Simulation summary

## fluorinated α-phase Al$_{2}$O$_{3}$(0001) with 10.2 F per square nanometre, ligand transfer F* + AlCl(CH3)2 → CH3* + AlFCl(CH3), which hands CH3 to a top Al atom (originally bonded to 2 O and 2 F; already with 2 CH3 in place of as many F), 1.37 nm² cell
r2SCAN+rVV10 results
remark: the starting surface has a lower form
carbon-aluminum distance in the transition-state geometry, for the bond that forms: 2.17 angstrom
aluminum-fluorine distance in the transition-state geometry, for the bond that forms: 2.14 angstrom
interatomic Al-C distance in the activated complex (bond cleaved by the reaction): 2.48 angstrom
ν$_{imag}$ of the transition state (lower bound): 122 cm-1